Q: What does r2SCAN + a Boltzmann size-effect model give for tetragonal dihafnium silicide (Hf2Si) [No. 140] (single-crystalline, (101) top surface, in-plane current with I ⟂ [11-1], specularity parameter p = 0 at all surfaces) (remark: not checked against measurements; its bulk resistivity comes from a calculation that missed its lab check)?
A: The 295 K resistivity of a square nanowire, 5 nm × 5 nm cross-section is 97.1 μΩ cm, the 295 K resistivity of a square nanowire, 10 nm × 10 nm cross-section is 63.6 μΩ cm and the 295 K resistivity of a square nanowire, 20 nm × 20 nm cross-section is 46.6 μΩ cm.

Q: What does HSE06 + transition-state theory with r2SCAN prefactors give for H interstitial defect in amorphous InGaZnO4, cooling rate = 270 K/ps (168-atom model no. 8) (remark: a learned potential made the glass; the activation energy is too high, to judge by measurements)?
A: The E_a of defect diffusion in charge state +1, 100–400 °C is 1.08 eV and the log10 of the frequency factor D_0 for diffusion in cm²/s, charge +1, 100–400 °C is -1.8.

Task: estimate the PBEsol on HSE06 geometries result for a ruthenium atom occupying a hafnium lattice site (RuHf) in monoclinic hafnium oxide (charge +2, spin 1, about C1 symmetry, nucleus: Hf with 7 O at 2.03 to 2.23 Å, 3.43 Å from the atom with the most spin) (remark: hardly checked against measurements for such a metal; the isotropic part lacks core polarization).
Answer: ¹⁷⁷Hf isotropic hyperfine parameter a_iso 5.89 MHz and ¹⁷⁷Hf dipolar HFC A_dip (A∥ = A_iso + 2A_dip) 1.06 MHz

Task: estimate the ωB97M-V//ωB97X-D3(BJ) result for the gas-phase electron-impact dissociative ionization e + AlF(NH2) → AlF⁺ + NH2 + 2e (remark: not checked against measurements).
Answer: thermochemical reaction threshold ΔE(0 K) 11.91 eV

Task: estimate the r2SCAN+rVV10 result for a Mo atom (in C10H24MoN3; bonded to 3 N, and to Si of the surface) of the adsorbed product of the step Si-H* + Mo(NtBu)2(NMe2)2 → Si-Mo(NtBu)2(NMe2)* + HNMe2 on H-covered Si(100)-p(2×1) with all dimers doubly occupied (one H per dimer Si) (coverage = 0.85/nm2) (remark: the product may have lower forms).
Answer: shortest Mo–N bond length 1.75 Å, maximum bond distance r_max(Mo–N) 1.95 Å, adsorbate–surface Mo–Si bond length 2.62 Å and height h above the top non-H atom of the adsorbate-free slab 2.7 Å

Q: What does rev-vdW-DF2 give for gaseous GaC7ClH17N, the monomer of Ga2(tBu)2(NEtMe)2Cl2 (from the crystal with space group P-421c, 4 formula units per primitive cell, hypothetical packing copied from the Al analogue)?
A: The electric dipole moment is 3.11 D.

Task: estimate the RPBE//rev-vdW-DF2 result for CH3CHCH on Cu(111) (remark: the same calculation in rev-vdW-DF2 missed its lab check).
Answer: formation energy referenced to gas-phase CH4 and H2 4.14 eV

Q: What does scalar-relativistic r2SCAN give for the N–N pair (neutral atoms, isolated) (lowest electronic state found, interaction energy divided by the bare nuclear Coulomb repulsion) (remark: not checked against measurements)?
A: The screening function φ(0.05 Å) is 0.722, the screening function φ(0.07 Å) is 0.647, the screening function φ(0.1 Å) is 0.556, the screening function φ(0.125 Å) is 0.491, the screening function φ(0.15 Å) is 0.433 and the screening function φ(0.2 Å) is 0.338.

Q: What does LAK on r2SCAN geometries give for an In atom (bonded to 5 O; 3.52 Å from the defect) at an O vacancy holding two H (charge +2; as one H on metal and a hydroxyl; the missing O was bonded to 3 In; nearest metals In at 1.8 Å, In at 2.2 Å, In at 2.3 Å, In at 3.7 Å and In at 3.7 Å) in amorphous In-Ga mixed oxide with a molar In-to-Ga ratio of 3:1 (remark: such values missed their lab check, which had only other elements; a learned potential made the glass)?
A: The ¹¹⁵In NQCC (C_Q) is -273 MHz.

Q: What does r2SCAN+rVV10 give for a polar o-phase (Pca21) Hf0.5Zr0.5O2 (111) film with 2 layers of metal ions and vacuum on both sides (polar axis along c, alternating Hf and Zr planes, 1 OH⁻ adsorbed on the positive surface and 1 H⁺ on the negative surface per 45 Å² cell) (remark: not checked against measurements)?
A: The average bond distance in metal layer 1 counting from the positively polarised surface is 2.138 Å and the average bond distance in metal layer 2 counting from the positively polarised surface is 2.118 Å.

Q: What does r2SCAN-D4//ωB97X-D3(BJ) give for the gas-phase reaction Al(CH3)3 + CH3OH → Al(CH3O)(CH3)2 + CH4?
A: The enthalpy change of the reaction at 298 K is -150.0 kJ mol⁻¹.

Task: estimate the a mean-field microkinetic model on RPBE//rev-vdW-DF2 (worse than guessing on published processes) result for a thermal ALD recipe for Ru on Ru(0001) that doses (η4-buta-1,3-diene)(η6-ethylbenzene)ruthenium(0), O2 and H2 in that order (doses: 10 Pa for 2 s then 100 Pa for 10 s then 100 Pa for 10 s, with 5 s purges, PhEt: ethylbenzene) (remark: this model missed its lab check; the precursor already loosens a ligand as it lands; the model has no sink for the precursor's carbon, so any that stays limits growth; no growth of Ru, with solid RuO2 favoured; that may be false, as this functional puts deposition too far uphill).
Answer: net areal density of Ru atoms added per cycle at 100 °C 0.00 atoms/nm²